| Crystal | Space group | System | Method | Result | experiment |
|---|---|---|---|---|---|
| Pr₃Co₃Ga | Cmcm, No. 63 | - | DFT (PBEsol) | shear modulus μ 19 GPa; tensile modulus 52 GPa | - |
| Sc₆AsS₅ | C2/m, No. 12 | - | DFT (r2SCAN) | ρ 3.85 g/cm³; energy relative to competing phases 12 meV atom⁻¹; cohesive energy Ec 5.51 eV atom⁻¹; density of states at the Fermi level 0.50 per eV per atom | - |
| FeIrO₄ | I4₁md, No. 109 | - | DFT (r2SCAN) | shear modulus μ 86 GPa; tensile modulus 230 GPa | - |
| Li3BiO4 | P2/c | - | DFT (r2SCAN) | ρ 5.97 g/cm³; energy relative to competing phases -36 meV atom⁻¹; cohesive energy Ec 3.95 eV atom⁻¹ | - |
| AlV2O4 | Fd-3m | (001) surface | DFT (r2SCAN) | surface energy 1.96 J/m^2 | - |
| ScRu₂Si₂ | I4/mmm, No. 139 | - | DFT (r2SCAN) | ρ 6.43 g/cm³; energy relative to competing phases 25 meV atom⁻¹; cohesive energy Ec 6.03 eV atom⁻¹; density of states at the Fermi level 0.49 per eV per atom | - |
| CaHgZn₂Te₄ | I4̄2m, No. 121 | (102)-oriented surface | r²SCAN+rVV10 | surface energy 0.31 J/m^2 | - |
| ZrMoN2 | Pnma | - | DFT (r2SCAN) | bulk modulus B 292 GPa | - |
| GdFe2B2 | I4/mmm | - | PBEsol+DMFT at 600 K with a fixed double counting | percentage of magnetic-ion-derived states at the poorer edge of the DMFT gap Eg, reported as 0 if Eg is zero or set by a wide band 0.00 %; average long-lived magnetic moment of the Fe atoms from DMFT 0.69 μB | - |
| TbNiGa | Pnma, No. 62 | - | DFT (r2SCAN) | volume 17.8 Å³ per atom | - |
| potassium trithioantimonate(III) (K₃SbS₃) | P2₁3, No. 198 | - | diffusion Monte Carlo on cohesion (with LDA's fixed nodes, against r²SCAN+rVV10) | DMC correction to the cohesive energy -0.07 eV atom⁻¹ | - |
| CaRh₃B₂ | P6/mmm, No. 191 | - | DFT (r2SCAN) | magnetic moment per atom 0.00 μ_B/atom | - |
| NaSrAsO₄ | P6₁, No. 169 | - | DFT (r2SCAN) | volume 15.0 Å³ per atom | - |
| BaCaNI | R3̄m, No. 166 | - | diffusion Monte Carlo on cohesion (with LDA's fixed nodes, against r²SCAN+rVV10) | DMC correction to the cohesive energy -0.21 eV atom⁻¹ | - |
| laihunite (Fe₃Si₂O₈) | - | - | hybrid DFT (HSE06) | calculated direct gap Eg^dir 1.94 eV; ρ 4.09 g/cm³; energy relative to competing phases 62 meV atom⁻¹ | density = 4.09 g/cm³ (laihunite) |
| GaAlO3 | R32 | - | DFT (r2SCAN) | volume 9.1 Å³ per atom | - |
| AlTiTaO₆ | P4₂nm, No. 102 | (100)-oriented surface | DFT (r2SCAN) | surface energy 1.22 J/m^2 | - |
| Sb₁₀Se₃ | R3̄m, No. 166 | - | hybrid DFT (HSE06) | calculated energy band gap 0.00 eV | - |
| RuP3 | P-1 | - | G₀W₀@HSE06 | lowest direct HSE06+G0W0 bandgap 1.87 eV; excess of the smallest direct quasiparticle bandgap over the fundamental one in one-shot GW from HSE06 0.16 eV | - |
| BaCaPb | Pnma | - | rev-vdW-DF2 | magnetic moment per atom 0.00 μ_B/atom | - |
| SrIBr₂ | C2/m, No. 12 | - | diffusion Monte Carlo on cohesion (with LDA's fixed nodes) | DMC cohesive energy 3.29 eV atom⁻¹ | - |
| AgCu3Se3 | R-3 | - | DFT (r2SCAN) | ρ 6.66 g/cm³; energy relative to competing phases 36 meV atom⁻¹; cohesive energy Ec 3.31 eV atom⁻¹; density of states at the Fermi level 0.65 per eV per atom | - |
| Ga₂GeSe | I4̄2d, No. 122 | compare: mixture | PBEsol against the same mixture relaxed again | PBEsol energy relative to the mixture of competing phases 13 meV atom⁻¹ | - |
| CsBeScSe₃ | Cmcm, No. 63 | - | DFT (r2SCAN) | ρ 4.36 g/cm³; energy relative to competing phases -36 meV atom⁻¹; cohesive energy Ec 4.26 eV atom⁻¹ | - |